Computed values

diffusion of the pair of substitutional Cu and a vacancy on Al sites along the Σ3 (112)[1-10] symmetric tilt grain boundary in L12 Al3Sc
functional: r²SCAN
remark: not checked against measurements
segregation energy from the same defect in bulk Al3Sc (negative if bound): -0.47 eV

bilayer of GaSe-type GaInSe2 (Se-Ga-In-Se from the bottom) on ZrSe2 midway between AbC AbbA and AbC BccB stacking, bottom-up stacking notation, uppercase anions, strained into a commensurate 1×1 cell
functional: DFT-LDA
remark: not checked against measurements
energy relative to AbC AbbA stacking: 33.88 meV per unit cell
interlayer spacing between the facing atomic planes: 3.076 Å
electrostatic potential step (vacuum above minus below): -185.7 mV

GaN(10-10), with one F on each top Ga and one H on each top N, surface Ga atom (bonded to 3 N, and to Cl of the adsorbate; 1.6 Å below the adsorbate-free surface's top heavy atom) beside reacted SiMe3Cl (split into C3H9FSi (with F from the slab, with no bond to the surface) and Cl (on Ga)), at a coverage of 1.01/nm²
functional: PBEsol ΔSCF on r²SCAN+rVV10 geometries
remark: its lab check passed, but had no case like this; its calibration, in a metal, may not carry over; other products may be lower
core-level Ga 2p3/2 binding energy (from the vacuum level of the adsorbate-free surface, calibrated to one measured line): 1123.75 eV

reaction Ir(cod)(Cp)* → Ir(cyclo[CCH2CH2CHCHCH2CH2CH])(Cp)* + H* on Ir(211) precovered with 7.7 NH per nm², 1.82 nm² cell, cod: 1,5-cyclooctadiene
functional: r²SCAN+rVV10//rev-vdW-DF2
remark: the same calculation in rev-vdW-DF2 missed its lab check on clean surfaces' barriers; any barrier to entering the layer is left out
energy of the transition state relative to the gas-phase reactant: -0.42 eV